{"formula": "PbSnI2Br2", "case": "sheet", "xc": "PBE", "mixing energy relative to isostructural PbSnBr4 and PbSnI4 sheets [meV/atom]": 4.943}
{"formula": "Sn2Pb2I7Br", "case": "freestanding sheet", "xc": "PET-OMat-S (machine-learned potential)", "mixing energy relative to isostructural PbSnBr4 and PbSnI4 sheets [meV/atom]": 1.385}